bare wurtzite ZnO(10-10), ligand transfer O* + GeF4 → O-GeF3* + F*, which hands F to a top Zn atom (originally bonded to 3 O), 1.34 nm² cell
functional: HSE06-D3(BJ)//r²SCAN+rVV10
remark: not checked against measurements; a higher saddle may lie on the way; the saddle covers only a later part of the step; the saddle covers only part of the step
reverse barrier: 0.43 eV

(100)-oriented Si$_{0.5}$Ge$_{0.5}$ with a 2×1 surface whose dimer atoms each carry one H, etch step (*Si)Si(OH)3 + H2O(g) → *SiH + Si(OH)4(g) (H2O breaking the last Si-Si back bond; once the site has reacted with 2 H2O), at the Si initially coordinated to three O (1.63, 1.64, 1.64 Å) and one Si (2.35 Å), cleavage of its 2.35 Å bond, 1.22 nm² surface cell
functional: rev-vdW-DF2//r²SCAN+rVV10
remark: r2SCAN+rVV10 missed its lab check on barriers; may include the relief of strain in an etched pit; one random arrangement of the alloy
reverse barrier (from the adsorbed products): 2.17 eV